[rev-vdW-DF2//r2SCAN+rVV10] acetic acid adsorbed on bare α-quartz SiO2(0001), closed by siloxane bridges, 0.70 intact molecules per nm² (remark: not checked against measurements): adsorption energy, defined as E(adsorbate/surface) − E(surface) − E(free adsorbate) = -0.30 eV
[HSE06-D3//r2SCAN+rVV10] Mo(NtBu)2(NMe2)2 adsorbed on Si(100)-(2×1), with one OH and one H on each dimer, and every OH on the same side of the row, 0.42 intact molecules per nm² (remark: not checked against measurements; at best metastable, as a reacted form is lower in r2SCAN+rVV10): adsorption energy, defined as E(adsorbate/surface) − E(surface) − E(free adsorbate) = -1.07 eV